DFT results

[PBEsol on HSE06 geometries] hexagonal La2O3 (space group P-3m1), Al-N pair (Al_La–N_O), charge 0, spin 1/2, on the O site with 6 La at a mean 2.73 Å, about Cs symmetry, nucleus: La with 6 O at 2.39 to 2.74 Å and 1 N at 2.43 Å, 2.43 Å from the atom with the most spin (remark: this charge is never the stable one; the isotropic part lacks core polarization): ¹³⁹La isotropic hyperfine coupling constant = 212 MHz, b(¹³⁹La) (A∥ = a_iso + 2b) = 69.4 MHz
[r2SCAN on HSE06 geometries] HfO2 (space group Pca21), La on Hf's site next to Zr on Hf's site, charge 0, spin 1/2, about C1 symmetry, nucleus: La with 8 O at 2.29 to 2.97 Å, part of the defect, 2.32 Å from the atom with the most spin (remark: a lower, rearranged state exists; the electron may be partly the host's own; the isotropic part lacks core polarization): ¹³⁹La isotropic hyperfine coupling constant = 128 MHz, b(¹³⁹La) (A∥ = a_iso + 2b) = 53.4 MHz
[DD-PBE0 on HSE06 geometries] zircon (ZrSiO4), La-vacancy pair (La_Zr–V_O), charge 0, spin 1/2, about Cs symmetry, nucleus: La with 7 O at 2.31 to 2.45 Å, part of the defect, 3.62 Å from the atom with the most spin (remark: this charge is never the stable one; the isotropic part lacks core polarization): ¹³⁹La isotropic hyperfine coupling constant = 104 MHz, b(¹³⁹La) (A∥ = a_iso + 2b) = 26.0 MHz
[PBEsol on HSE06 geometries] m-ZrO2, La-N pair (La_Zr–N_O), charge +1, spin 1/2, on the O site with 3 Zr at a mean 2.09 Å, about C1 symmetry, nucleus: La with 6 O at 2.24 to 2.44 Å and 1 N at 2.94 Å, part of the defect, 2.94 Å from the atom with the most spin (remark: the isotropic part lacks core polarization): ¹³⁹La isotropic hyperfine coupling constant = -0.97 MHz, b(¹³⁹La) (A∥ = a_iso + 2b) = 1.26 MHz
[PBEsol on HSE06 geometries] alpha-Al2O3 (space group R-3c), Ge-La pair (Ge_Al–La_Al), charge 0, spin 1/2, about C1 symmetry, nucleus: La with 9 O at 2.14 to 2.88 Å, part of the defect, 3.31 Å from the atom with the most spin (remark: this charge is never the stable one; the isotropic part lacks core polarization): ¹³⁹La isotropic hyperfine coupling constant = 0.28 MHz, b(¹³⁹La) (A∥ = a_iso + 2b) = 0.38 MHz